gas-phase dissociative ionization e⁻ + BH(iPr)2 → BH(iPr)⁺ (rearranged) + iPr + 2 e⁻ by CCSD(T)//ωB97X-D3(BJ) (remark: not checked against measurements) => thermochemical threshold energy at 0 K 10.84 eV
m-ZrO2, Se replacing O, 4-fold Zr-coordinated O site, mean distance 2.21 Å, total magnetic moment 1 μB for q = +5 and 0 μB for q = +4 by HISS (remark: it has rearranged away from the named sites; one charge is never the lowest (negative U); an unsure charge correction; such values missed their lab check) => emission width at 0 K (electron capture at charge +5) 0.53 eV